r2SCAN predicts that Ti₃HfSi₄ (space group Pm, no. 6) (Pm order with 30% unlike pairs) has a density of 5.886 g/cm³, a mean distance to the nearest neighbour of 2.497 Å, a lattice constant a of 6.610 Å, a lattice constant b of 3.664 Å, a lattice constant c of 10.12 Å and a β of the conventional cell of 90.07 °.
PBEsol gives B2 NiAl (space group Pm-3m) (-1.5% biaxial strain in the (001) plane) a density of 6.106 g/cm³, a mean distance to the nearest neighbour of 2.474 Å, a shortest distance from Al to its first shell of neighbours of 2.474 Å, a longest distance from Al to its first shell of neighbours of 2.474 Å and a strain normal to the (001) plane of 2.366 %. In experiments on unstrained NiAl (B2, Pm-3m), the density is 5.9 g/cm³ (approximate).
PBEsol gives SnHfCa₂O₆ (space group Fm3̄m, no. 225) a density of 5.957 g/cm³, a mean distance to the nearest neighbour of 2.186 Å, a lattice constant a of 8.081 Å and a mean distance from the Ca site to its 12 nearest neighbours of 2.857 Å.
PBEsol predicts that MoCrN₂ (space group P4/mmm, no. 123) has a density of 7.869 g/cm³, a mean distance to the nearest neighbour of 2.091 Å, a lattice constant a of 2.980 Å, a lattice constant c of 4.181 Å and a mean distance from the Cr site to its 6 nearest neighbours of 2.102 Å.
PBE gives Ga₂LuYO₆ (space group I4̄2m, no. 121) a density of 7.458 g/cm³, a mean distance to the nearest neighbour of 2.026 Å, a lattice constant a of 5.400 Å, a lattice constant c of 7.625 Å and a mean distance from the Ga site to its 6 nearest neighbours of 1.967 Å.
PBEsol gives InAuNi₂Sb (space group P3m1, no. 156) a density of 10.95 g/cm³, a mean distance to the nearest neighbour of 2.578 Å, a lattice constant a of 4.230 Å, a lattice constant c of 5.389 Å and a mean distance from the Au site to its 11 nearest neighbours of 2.846 Å.
r2SCAN predicts that B2 RuTi (space group Pm-3m) has a density of 8.549 g/cm³, a mean distance to the nearest neighbour of 2.659 Å, a lattice constant a of 3.070 Å and a mean distance from the Ti site to its 8 nearest neighbours of 2.659 Å. Measurements on it find a = 3.06 Å (CsCl type).
PBEsol predicts that CuCaF₄ (space group I4/mcm, no. 140) has a density of 4.017 g/cm³, a mean distance to the nearest neighbour of 1.970 Å, a lattice constant a of 5.383 Å, a lattice constant c of 10.25 Å and a mean distance from the Cu site to its 4 nearest neighbours of 1.896 Å. In the lab, CuCaF4 (I4/mcm) shows a = 5.377, c = 10.32 Å (KBrF4 type).
PBEsol predicts that TiZrPbCaO₆ (space group Amm2, no. 38) has a density of 6.199 g/cm³, a mean distance to the nearest neighbour of 2.035 Å, a lattice constant a of 7.935 Å, a lattice constant b of 7.973 Å and a lattice constant c of 8.169 Å.
PBE gives cubic PbCsI₃ a density of 4.554 g/cm³, a mean distance to the nearest neighbour of 3.468 Å, a lattice constant a of 6.405 Å and a mean distance from the I site to its 2 nearest neighbours of 3.203 Å. As measured, it has a = 6.289 Å (cubic perovskite).
r2SCAN gives ZrHfH₄ (space group Fd3̄m, no. 227) a density of 8.480 g/cm³, a mean distance to the nearest neighbour of 2.044 Å and a lattice constant a of 9.501 Å.
PBE gives MgBa6Sc (space group P-6m2) a density of 3.728 g/cm³, a mean distance to the nearest neighbour of 4.021 Å, a lattice constant a of 8.319 Å, a lattice constant c of 6.638 Å and a mean distance from the Mg site to its 12 nearest neighbours of 4.105 Å.
PBEsol gives Pd₄Au (space group R3̄m, no. 166) a density of 13.77 g/cm³, a mean distance to the nearest neighbour of 2.741 Å, a lattice constant a of 2.771 Å, a lattice constant c of 33.88 Å and a mean distance from the Pd site to its 12 nearest neighbours of 2.763 Å.
PBE gives SiSn (space group P3̄m1, no. 164) a density of 4.379 g/cm³, a mean distance to the nearest neighbour of 2.572 Å, a lattice constant a of 4.254 Å, a lattice constant c of 21.31 Å and a mean distance from the Sn site to its 4 nearest neighbours of 2.709 Å.
PBE predicts that VTiO₄ (space group I4₁md, no. 109) has a density of 4.341 g/cm³ and a mean distance to the nearest neighbour of 1.846 Å.
PBE predicts that NbHfO₄ (space group P4̄m2, no. 115) has a density of 8.415 g/cm³, a mean distance to the nearest neighbour of 2.054 Å, a lattice constant a of 3.583 Å, a lattice constant c of 5.156 Å and a mean distance from the Nb site to its 4 nearest neighbours of 2.044 Å.
PBEsol gives Th2FeS5 (space group C2/c) (spins alternating (001) planes) a density of 6.917 g/cm³ and a mean distance to the nearest neighbour of 2.568 Å.
r2SCAN predicts that PbZnSe₂ (space group P4mm, no. 99) has a density of 6.716 g/cm³, a mean distance to the nearest neighbour of 2.657 Å, a lattice constant a of 5.079 Å, a lattice constant c of 4.127 Å and a mean distance from the Se site to its 2 nearest neighbours of 2.540 Å.
LDA gives cubic NbN a density of 8.582 g/cm³, a mean distance to the nearest neighbour of 2.179 Å, a lattice constant a of 4.358 Å and a mean distance from the Nb site to its 6 nearest neighbours of 2.179 Å. Experiment gives it a density of 8.2 g/cm³ (δ, cubic, B1 (rock-salt), directly measured density) and a = 4.41 Å (NaCl type (B1)).
PBEsol gives SnNiZr half-Heusler (+1% biaxial strain in the (001) plane) a density of 7.864 g/cm³, a mean distance to the nearest neighbour of 2.641 Å, a shortest distance from Sn to its first shell of neighbours of 2.641 Å, a longest distance from Sn to its first shell of neighbours of 2.641 Å and a strain normal to the (001) plane of -0.547 %. Experiment gives unstrained SnNiZr (MgAgAs type, F-43m) a density of 7.81 g/cm³ (X-ray density, X-ray powder diffraction).
PBE gives ZrHf₃Se₈ (space group P4̄m2, no. 115) a density of 7.261 g/cm³, a mean distance to the nearest neighbour of 2.678 Å, a lattice constant a of 4.618 Å, a lattice constant c of 13.49 Å and a mean distance from the Se site to its 2 nearest neighbours of 2.678 Å.
r2SCAN+D3(BJ) gives LiCl (space group I4/mmm, no. 139) a density of 1.825 g/cm³, a lattice constant a of 3.459 Å and a lattice constant c of 12.90 Å. Measurements on LiCl (Fm-3m) find a density of 2.05 g/cm³ (initial density of shock-compression sample).
PBEsol gives gamma-Si3N4 (space group Fd-3m) (at 4 GPa) a density of 4.061 g/cm³, a mean distance to the nearest neighbour of 1.798 Å and a shortest distance from Si to another atom of 1.769 Å. In experiments on Si3N4 (γ, Fd-3m) at ambient pressure, the density is 4 g/cm³.
PBE gives CsCl-type LaAg (space group Pm3̄m, no. 221) (-1% biaxial strain in the (001) plane) a density of 7.326 g/cm³, a mean distance to the nearest neighbour of 3.312 Å, a shortest distance from La to its first shell of neighbours of 3.312 Å, a longest distance from La to its first shell of neighbours of 3.312 Å and a strain normal to the (001) plane of 1.486 %.
r2SCAN gives La2RuAlO6 (space group P4/mmm) a density of 7.179 g/cm³, a mean distance to the nearest neighbour of 2.056 Å, a lattice constant a of 5.484 Å, a lattice constant c of 3.860 Å and a mean distance from the Ru site to its 6 nearest neighbours of 1.989 Å.
PBEsol gives Ti₇C₂N₅ (space group C2/m, no. 12) (C2/m order with 43% unlike pairs) a density of 5.358 g/cm³, a mean distance to the nearest neighbour of 2.100 Å, a lattice constant a of 9.482 Å, a lattice constant b of 4.225 Å, a lattice constant c of 6.706 Å and a β of the conventional cell of 98.10 °.
PBE predicts that FeBiLa₂O₆ (space group P6̄m2, no. 187) has a density of 6.504 g/cm³, a mean distance to the nearest neighbour of 2.186 Å, a lattice constant a of 3.942 Å, a lattice constant c of 12.12 Å and a mean distance from the Fe site to its 2 nearest neighbours of 1.817 Å.
PBE gives NiPd (space group R-3m) a density of 10.26 g/cm³, a mean distance to the nearest neighbour of 2.630 Å, a lattice constant a of 2.698 Å, a lattice constant c of 12.72 Å and a mean distance from the Ni site to its 12 nearest neighbours of 2.664 Å.
PBEsol gives PbSi₅C₃Ge₃ (space group P3m1, no. 156) a density of 4.960 g/cm³, a mean distance to the nearest neighbour of 2.084 Å, a lattice constant a of 3.593 Å, a lattice constant c of 18.01 Å and a mean distance from the Pb site to its 3 nearest neighbours of 2.241 Å.
PBE+D3(BJ) gives Re2SSe2Te (space group P3m1) a density of 9.772 g/cm³, a mean distance to the nearest neighbour of 2.512 Å, a lattice constant a of 3.240 Å, a lattice constant c of 12.89 Å and a mean distance from the Re site to its 6 nearest neighbours of 2.550 Å.
PBEsol gives PdFe (space group P6̄m2, no. 187) a density of 10.20 g/cm³, a mean distance to the nearest neighbour of 2.635 Å, a lattice constant a of 2.673 Å, a lattice constant c of 4.272 Å and a mean distance from the Fe site to its 12 nearest neighbours of 2.654 Å.
PBEsol predicts that La₂CF (space group R3̄m, no. 166) has a density of 6.787 g/cm³, a mean distance to the nearest neighbour of 2.632 Å, a lattice constant a of 3.762 Å, a lattice constant c of 18.49 Å and a mean distance from the F site to its 6 nearest neighbours of 2.731 Å.